First-principles data

## TaMo3S8 (P-6m2)
GFN1-xTB (tight binding) results
remark: doubtful: it relaxed to a cell whose proportions differ from the given one's by over 8%
elastic constant C33: 86.87 GPa
elastic constant C44: 6.47 GPa
Poisson's ratio (Hill average): 0.313

## TiNbRu4Al2 (R-3m)
DFT (PBEsol) results
elastic constant C33: 385.8 GPa
elastic constant C44: 109.8 GPa
Poisson's ratio (Hill average): 0.300
longitudinal speed of sound in a polycrystal: 6.584 km/s
transverse speed of sound in a polycrystal: 3.519 km/s
elastic Debye temperature: 485.4 K

## As1 Ga3 P1 Sb1 (P3m1)
DFT (PBEsol) results
elastic constant C33: 137.5 GPa
elastic constant C44: 34.82 GPa

## Al3 Ni1 Pt1 (P3m1)
r2SCAN+rVV10 results
elastic constant C33: 322.8 GPa
elastic constant C44: 94.68 GPa
Poisson's ratio (Hill average): 0.261
longitudinal speed of sound in a polycrystal: 6.045 km/s
transverse speed of sound in a polycrystal: 3.439 km/s
elastic Debye temperature: 464.7 K